Compound; Space group; System; Functional; Harmonic mean of the directional hole effective masses [m0]; Energy relative to the unstrained structure [meV atom⁻¹]; Stress in shear [GPa]
cubic Sr2InVO6; Fm-3m; +1.5% shear strain between [110] and [001]; r2SCAN; 1.219; 0.666; 1.130